Simulation summary

CdSiN2 (R3m, #160), (0001) biaxial strain, ε = -1%; GGA-PBEsol; lowest zone-center optical phonon frequency (negative if imaginary): 112.4 cm-1
hcp magnesium, (0001) biaxial strain, ε = +1%; GGA-PBE; lowest zone-center optical phonon frequency (negative if imaginary): 155.7 cm-1
BiInCuAu (P3m1, #156); PET-OMat-S (machine-learned potential); lowest zone-center optical phonon frequency (negative if imaginary): 69.12 cm-1
LiNaSe (P4/nmm, #129); GGA-PBEsol; lowest zone-center optical phonon frequency (negative if imaginary): 103.8 cm-1; direction-averaged optical dielectric constant: 4.200; direction-averaged n(0): 2.050; optical birefringence (extraordinary minus ordinary): -0.005